Computed values

r²SCAN predicts that Sn2Cu2Ba (P4/nmm) has an interband part of Im ε(ω) at a photon energy of 0.5 eV of 36, an interband part of Im ε(ω) at a photon energy of 0.75 eV of 23, an interband part of Im ε(ω) at a photon energy of 1 eV of 19, an interband part of Im ε(ω) at a photon energy of 1.25 eV of 22, an interband part of Im ε(ω) at a photon energy of 1.5 eV of 18 and an interband part of Im ε(ω) at a photon energy of 2 eV of 8.6.
r²SCAN predicts that AuPdCa2As2 (P-6m2) has an interband part of Im ε(ω) at a photon energy of 0.5 eV of 0.69, an interband part of Im ε(ω) at a photon energy of 0.75 eV of 15, an interband part of Im ε(ω) at a photon energy of 1 eV of 13, an interband part of Im ε(ω) at a photon energy of 1.25 eV of 9.0, an interband part of Im ε(ω) at a photon energy of 1.5 eV of 7.1 and an interband part of Im ε(ω) at a photon energy of 2 eV of 11.
r²SCAN predicts that TiWCr4 (F-43m) has an interband part of Im ε(ω) at a photon energy of 3 eV of 25 and an interband part of Im ε(ω) at a photon energy of 5 eV of 13.
r²SCAN predicts that Nb2Ru5Ge (Pbam) has an interband part of Im ε(ω) at a photon energy of 0.5 eV of 53, an interband part of Im ε(ω) at a photon energy of 0.75 eV of 47, an interband part of Im ε(ω) at a photon energy of 1 eV of 36, an interband part of Im ε(ω) at a photon energy of 1.25 eV of 32, an interband part of Im ε(ω) at a photon energy of 1.5 eV of 32 and an interband part of Im ε(ω) at a photon energy of 2 eV of 30.
r2SCAN+rVV10 gives In2SrBa2Sb4 (C2/m) an interband part of Im ε(ω) at a photon energy of 0.5 eV of 2.4, an interband part of Im ε(ω) at a photon energy of 0.75 eV of 2.8, an interband part of Im ε(ω) at a photon energy of 1 eV of 5.8, an interband part of Im ε(ω) at a photon energy of 1.25 eV of 9.0, an interband part of Im ε(ω) at a photon energy of 1.5 eV of 8.2 and an interband part of Im ε(ω) at a photon energy of 2 eV of 10.
r²SCAN gives V6BC3 (P2_1/m) an interband part of Im ε(ω) at a photon energy of 3 eV of 17 and an interband part of Im ε(ω) at a photon energy of 5 eV of 12.
r²SCAN gives FeMgLa2C (P4/mmm) an interband part of Im ε(ω) at a photon energy of 3 eV of 9.8 and an interband part of Im ε(ω) at a photon energy of 5 eV of 5.2.
r²SCAN predicts that V6W5Al (Immm) has an interband part of Im ε(ω) at a photon energy of 0.5 eV of 88, an interband part of Im ε(ω) at a photon energy of 0.75 eV of 69, an interband part of Im ε(ω) at a photon energy of 1 eV of 63, an interband part of Im ε(ω) at a photon energy of 1.25 eV of 52, an interband part of Im ε(ω) at a photon energy of 1.5 eV of 39 and an interband part of Im ε(ω) at a photon energy of 2 eV of 25.
r²SCAN gives BiSc2S (R-3m) an interband part of Im ε(ω) at a photon energy of 3 eV of 9.9 and an interband part of Im ε(ω) at a photon energy of 5 eV of 8.4.
r²SCAN predicts that Al2Nb3Ti3 (Pmmm) has an interband part of Im ε(ω) at a photon energy of 0.5 eV of 78, an interband part of Im ε(ω) at a photon energy of 0.75 eV of 55, an interband part of Im ε(ω) at a photon energy of 1 eV of 41, an interband part of Im ε(ω) at a photon energy of 1.25 eV of 36, an interband part of Im ε(ω) at a photon energy of 1.5 eV of 33 and an interband part of Im ε(ω) at a photon energy of 2 eV of 29.
r2SCAN+rVV10 predicts that AsP (P2_1/m) has an interband part of Im ε(ω) at a photon energy of 3 eV of 5.4 and an interband part of Im ε(ω) at a photon energy of 5 eV of 12.
r²SCAN predicts that Au2LaCa (Amm2) has an interband part of Im ε(ω) at a photon energy of 0.5 eV of 69, an interband part of Im ε(ω) at a photon energy of 0.75 eV of 60, an interband part of Im ε(ω) at a photon energy of 1 eV of 38, an interband part of Im ε(ω) at a photon energy of 1.25 eV of 20, an interband part of Im ε(ω) at a photon energy of 1.5 eV of 14 and an interband part of Im ε(ω) at a photon energy of 2 eV of 7.8.